formula & symmetry & method & result \\
\hline
W3MoSe4S4 & P3m1 & r2SCAN+rVV10 & in-plane electron effective mass m*ab 0.29 m_0 \\
K2LaPrO4 & P2/m & r2SCAN & conduction-band effective mass at 3° from the c axis 0.72 m_0; effective electron mass at 3° to the a* axis 0.86 m_0; me*[010] 0.87 m_0 \\
Dy3NTe3 & P21/c & r2SCAN+rVV10 & effective electron mass at 4° to the ab-plane normal 0.71 m_0; electron mass 4° off the a-axis 1.5 m_0; me*[010] 1.5 m_0 \\
Na2VO(P2O7) & P21/c & r2SCAN+U & me*[001] 7.8 m_0 \\